{"compound": "La5Pb3I", "space_group": "P63/mcm, no. 193", "method": "r2SCAN", "net spin moment (with spin-orbit coupling) [μB per formula unit]": 2.08}
{"compound": "La5Tl3", "space_group": "I4/mcm, no. 140", "method": "r2SCAN", "net spin moment (with spin-orbit coupling) [μB per formula unit]": 0.16}
{"compound": "ThPa3O8", "space_group": "R-3m, no. 166", "method": "r2SCAN", "net spin moment (with spin-orbit coupling) [μB per formula unit]": 1.40}
{"compound": "Sc4IrBi", "space_group": "P21/m", "method": "r2SCAN", "net spin moment (with spin-orbit coupling) [μB per formula unit]": 1.13}